formula  symmetry  case  theory  remark  result
hexagonal Au5 Sr1  P6/mmm, hexagonal  on the lattice of SrPt5  PBEsol  -  lowest Γ-point phonon frequency excluding acoustic modes (imaginary reported as negative) 30.27 cm^-1; phonon contribution to the basal-plane electrical resistivity at 300 K 21.54 micro-ohm cm; c-axis resistivity due to electron-phonon scattering at 300 K 8.142 micro-ohm cm; e-ph coupling constant 0.392; electronic mean free path ℓ at 300 K 10.52 nm
orthorhombic Co1 Mo4 Nb1  Cmm2, orthorhombic  -  r2SCAN  doubtful: a missing or small moment may come from starting with too little spin, or none  average DOS within approximately ±0.2 eV of the Fermi level 0.730 states/eV per atom
rhombohedral Br1 Cd1 N1 Sr1  R-3m, rhombohedral  -  PBEsol  -  calculated lowest direct bandgap 1.092 eV
monoclinic Ge1 La1 O5 Sc1  C2/c, monoclinic  -  MACE-MPA-0 (machine-learned potential)  -  formation energy -3.0 eV per atom